Simulation summary

HfN/Al0.75Y0.25N/HfN stack in short circuit ((0001)-oriented wurtzite film, N-terminated (111) electrodes), interface with P oriented away from the electrode, 8 cation planes in the film, ordered zigzag chains of minority cations, film's in-plane lattice imposed on NaCl-type HfN, abrupt monodomain model by r2SCAN+rVV10 (remark: not checked against measurements; an electrode reconstructed; the film reconstructed here) → density of atomic contacts across the interface between film-side N and electrode-side Hf 10.7 per nm², d_min(N_film–Hf_electrode) 2.08 angstrom, ⟨d⟩ of N(film)–Hf(electrode) contacts 2.14 angstrom, density of atomic contacts across the interface between film-side Y and electrode-side N 2.7 per nm², d_min(Y_film–N_electrode) 2.28 angstrom, ⟨d⟩ of Y(film)–N(electrode) contacts 2.28 angstrom